Simulation summary

compound; symmetry; system; theory; remark; γ_surf [J/m²]
PdAg4Sn; C2/m; (010) surface, 4.3 Å film; r2SCAN; -; 0.9
monoclinic LaPdCuSn2; P21/m; (0 1 0)-oriented surface, t_film = 6.7 Å; r2SCAN+SOC; doubtful: it includes the strain energy of another functional's geometry; 1.1
hexagonal Zr3Ti3SiAs2; P-62m; (10-10)-oriented surface, t_film = 12.0 Å; LDA; doubtful: it includes the strain energy of another functional's geometry; 2.2
tetragonal SrInP; P4/nmm; (1 1 0)-oriented surface, t_film = 9.1 Å; r2SCAN; -; 0.4
rhombohedral Ti2GaC; R-3m; (11-20)-oriented surface, t_film = 4.6 Å; r2SCAN+SOC; -; 2.5
monoclinic Ca5LaN4; C2/m; (0 1 0)-oriented surface, t_film = 5.4 Å; r2SCAN+SOC; doubtful: it includes the strain energy of another functional's geometry; 1.1
Co4Pd; P-3m1; (10-10) surface, 8.8 Å film; PBEsol; -; 2.2
monoclinic Hf5C4N; C2/m; (1 0 0)-oriented surface, t_film = 18.7 Å; BEEF-vdW; doubtful: it includes the strain energy of another functional's geometry; 4.1
monoclinic K2TeBr4I2; C2/m; (0 0 1)-oriented surface, t_film = 6.4 Å; r2SCAN; -; 0.1
tetragonal MnAuZn2; I-4m2; (1 0 0)-oriented surface, t_film = 6.0 Å; vdW-DF2; doubtful: it includes the strain energy of another functional's geometry; 1.0
rhombohedral AgCu6; R-3; (11-20)-oriented surface, t_film = 6.8 Å; HSE06; doubtful: it includes the strain energy of another functional's geometry; 1.4
tetragonal Hf4RhCu; P4/mmm; (1 0 1)-oriented surface, t_film = 12.2 Å; HSE06; doubtful: it includes the strain energy of another functional's geometry; 2.3
trigonal CrMoCN; P-3m1; (11-20)-oriented surface, t_film = 6.9 Å; r2SCAN+rVV10; doubtful: it includes the strain energy of another functional's geometry; 3.2
monoclinic ScVO4; P2/c; (0 1 0)-oriented surface, t_film = 10.4 Å; PBEsol; -; 0.2
orthorhombic Pd3Ag4; Immm; (0 1 0)-oriented surface, t_film = 5.9 Å; EAM (force field); -; 1.2
tetragonal LaPtGa3; I4mm; (1 0 0)-oriented surface, t_film = 8.7 Å; rev-vdW-DF2; doubtful: it includes the strain energy of another functional's geometry; 1.2
orthorhombic CuGe2As3; Imm2; (0 1 0)-oriented surface, t_film = 11.8 Å; r2SCAN+SOC; -; 0.7
tetragonal CaRuAsF; P4/nmm; (1 0 0)-oriented surface, t_film = 4.0 Å; PET-MAD-S 1.6 (machine-learned potential); -; 1.3
hexagonal LaAg3In2; P63/mmc; (10-10)-oriented surface, t_film = 8.3 Å; PET-OMAD-S (machine-learned potential); -; 0.9
Ca3Zn; Pnma; (010) surface, 14.9 Å film; r2SCAN+rVV10; -; 0.6
rhombohedral MgPt3Ga3; R-3; (10-11)-oriented surface, t_film = 11.0 Å; HISS; doubtful: it includes the strain energy of another functional's geometry; 1.4
WP2; C2/m; (010) surface, 6.3 Å film; PBEsol; -; 2.1
tetragonal LiScF4; I41/a; (0 0 1)-oriented surface, t_film = 12.5 Å; PET-MAD-S 1.6+D3(BJ) (machine-learned potential); -; 0.7
trigonal AgAuPdSn; P3m1; (11-20)-oriented surface, t_film = 4.6 Å; HSE06; doubtful: it includes the strain energy of another functional's geometry; 0.8
hexagonal Au5Ag; P-62m; (10-10)-oriented surface, t_film = 17.2 Å; PBEsol; -; 1.2
tetragonal Hf2Au3; I4/mmm; (1 1 0)-oriented surface, t_film = 9.8 Å; HISS; doubtful: it includes the strain energy of another functional's geometry; 1.4
rhombohedral Rh3Co4; R-3m; (11-20)-oriented surface, t_film = 3.9 Å; r2SCAN+rVV10; -; 2.7
monoclinic CsCl2; C2/m; (0 1 0)-oriented surface, t_film = 4.7 Å; PBEsol; -; 0.2
V3Se4; C2/m; (110) surface, 6.4 Å film; PBEsol; not the ground state; 0.9
orthorhombic FeB; Pnma; (0 0 1)-oriented surface, t_film = 7.9 Å; WC; doubtful: it includes the strain energy of another functional's geometry; 3.2
trigonal RuNi3Cu2; P3m1; (11-20)-oriented surface, t_film = 6.3 Å; HSE06; doubtful: it includes the strain energy of another functional's geometry; 1.7
orthorhombic PdAu2Al6; Immm; (1 0 0)-oriented surface, t_film = 8.5 Å; PET-OMat-S (machine-learned potential); -; 1.1